With SevenNet-0 (machine-learned potential), we obtain for trigonal ordered In₀.₅Al₀.₅N (P3m1) (-1% equibiaxial strain in (0001)) a strain energy of 2.781 meV/atom and a mean biaxial stress (tension positive) of -3.399 GPa.

Calculations on hexagonal Cl₃FeRb (P6₃/mmc) (+1% equibiaxial strain in (0001)) with MACE-MPA-0 (machine-learned potential) yield a strain energy of 0.530 meV/atom and a mean biaxial stress (tension positive) of 0.303 GPa.

With DFT (PBEsol), we obtain for rhombohedral AlCdInO₄ (R3m) (-0.8% equibiaxial strain in (11-20)) a strain energy of 1.146 meV/atom and a mean biaxial stress (tension positive) of -1.891 GPa.

Calculations on tetragonal SSe₂Zn₃ (I-4m2) (-3% [001] uniaxial strain, lateral dimensions fixed) with DFT (PBEsol) yield a strain energy of 6.217 meV/atom and a σ_uniaxial (tensile > 0) of -2.936 GPa.

With PET-MAD-S 1.6 (machine-learned potential), we obtain for beta-N₄Sn₃ (P6₃/m) (+1% equibiaxial strain in (0001)) a strain energy of 2.267 meV/atom and a mean biaxial stress (tension positive) of 2.157 GPa.

With SevenNet-l3i5+D3(BJ) (machine-learned potential), we obtain for 2H-Se₂W (under uniaxial strain of -1% in the [1-100] direction) a strain energy of 0.755 meV/atom and a σ_uniaxial (tensile > 0) of -1.210 GPa.

Calculations on rhombohedral AlGa₅N₆ (R3) (under uniaxial strain of +1.6% in the [0001] direction) with MACE-MPA-0 (machine-learned potential) yield a strain energy of 3.089 meV/atom and a σ_uniaxial (tensile > 0) of 5.377 GPa.

With DFT (PBE), we obtain for YScInN3 (P3m1) (+1.2% shear strain between [11-20] and [0001]) a strain energy of 0.474 meV/atom and a stress in shear of 0.941 GPa.

Calculations on ilmenite CdO₃Sn (R-3) ((11-20) in-plane biaxial strain of +4.5%, no out-of-plane cell relaxation) with PET-MAD-S 1.6 (machine-learned potential) yield a strain energy of 47.82 meV/atom and a mean biaxial stress (tension positive) of 11.71 GPa.

Calculations on rhombohedral C₅Ta₂Ti₂V (R-3m) (+1.5% equibiaxial strain in (0001)) with PET-MAD-S 1.6 (machine-learned potential) yield a strain energy of 6.144 meV/atom and a mean biaxial stress (tension positive) of 6.356 GPa.

Calculations on tetragonal Fe₂MnNi₂ (P4/mmm) (under uniaxial strain of -0.75% in the [001] direction) with MEAM (force field) yield a strain energy of 0.355 meV/atom and a σ_uniaxial (tensile > 0) of -1.287 GPa.

Calculations on RbCdGeAs2 (P-1) (-2.4% uniaxial strain along [100]) with DFT (PBE) yield a strain energy of 1.266 meV/atom and a σ_uniaxial (tensile > 0) of -0.551 GPa.